Computed values

We ran HSE06 on amorphous (Al₂O₃)₀.₃₁(SiO₂)₀.₅₉₂(Y₂O₃)₀.₀₉₉ (remark: a learned potential made the glass) and found that its theoretical energy gap including band tails is 5.595 eV.

We ran HSE06 on amorphous Si₀.₆₆Mg₀.₃₄O₁.₄₇N₀.₁₃ (remark: a learned potential made the glass) and found that its theoretical energy gap including band tails is 4.653 eV.

We ran HSE06 on amorphous Mg64Si36 oxynitride with 8% N (remark: a learned potential made the glass) and found that its theoretical energy gap including band tails is 4.427 eV.

We ran r2SCAN on amorphous Si₀.₇₂Ta₀.₁₄Y₀.₁₄O₁.₄₁N₀.₄ (remark: a learned potential made the glass) and found that its theoretical energy gap including band tails is 2.850 eV.